Simulation summary

Crystal  System  Theory  Remark  Result
AlN(0001), with three F for every four top Al atoms  etch step *AlF2 + *N + HF(g) + HF(g) → *AlF2-F + *N-H + HF(g), where F is shared with Al (HF splitting its H-F bond over AlF2 and N, with a second HF as the proton's relay), 1.00 nm² cell  HSE06-D3(BJ)//r2SCAN+rVV10  not checked against measurements; other bonds change too; the polar slab has an unscreened field  reaction energy (from the separated reactants to the separated products) -1.32 eV
(100) silicon with a 2×1 dimer reconstruction and every dimer atom singly F-terminated  etch step (*Si)2(*SiF)SnF + F2(g) → (*Si)(*SiF)SnF2 + *SiF (F2 breaking the Sn-Si back bond; Sn in place of the reacting Si atom), 1.18 nm² supercell  rev-vdW-DF2//r2SCAN+rVV10  not checked against measurements  reaction energy (from the separated reactants to the product) -6.13 eV
surface reaction Si₃H₈* → SiH₃SiH₂SiH₂* + H* on silicon-terminated NbSi₂(101̄2) precovered with 7.8 CH₃O/nm²  1.53 nm² surface supercell  r2SCAN+rVV10//rev-vdW-DF2  not checked against measurements; the surface itself rearranges; an adsorbed state may be short-lived; it may split as it lands; the layer rearranges into a higher form than its reference, and a lower one may exist  reaction energy (each species adsorbed separately) 0.12 eV
dissociation of adsorbed NH₃ into adsorbed NH₂ and H on the Rh(211) surface precovered with 1.7 MeCp ligands per nm²  1.78 nm² surface supercell  r2SCAN+rVV10//rev-vdW-DF2  not checked against measurements; the layer has a lower arrangement that the search missed; the slab's lower magnetic state isn't used  reaction energy (each species adsorbed separately) -0.64 eV
reaction H₂* → 2 H* on Al-terminated Al₃Ti(110) precovered with 11.4 Cl per nm²  1.4 nm² surface supercell  optB88-vdW//rev-vdW-DF2  not checked against measurements; the surface itself rearranges; an adsorbed state may be short-lived; the layer rearranges into a lower form than its reference; the layer has a lower arrangement that the search missed; may include a further rebuilding of the surface  reaction energy (each species adsorbed separately) -0.50 eV
reaction CO* → C* + O* on Si-terminated Mo3Si(110) precovered with 3.0 CO per nm²  1.35 nm² surface supercell  RPBE//rev-vdW-DF2  not checked against measurements  reaction energy (each species adsorbed separately) 0.79 eV
the reaction TaH(Cp)* → TaH* + (Cp)* on N-terminated ε-TaN(10-11)  -  r2SCAN+rVV10//rev-vdW-DF2  this method puts whole depositions too far uphill  reaction energy (each species adsorbed separately) 1.08 eV
2×1 reconstruction of the clean Ge(001) surface  reaction AsH3(g) → AsH2* + H* (dissociative adsorption; AsH2 goes to the Ge atom and H to the P atom) at the two atoms of one dimer (bare Ge and bare P), surface cell area 2.56 nm²  rev-vdW-DF2//r2SCAN+rVV10  not checked against measurements  reaction energy (from the separated reactants to the product) -1.29 eV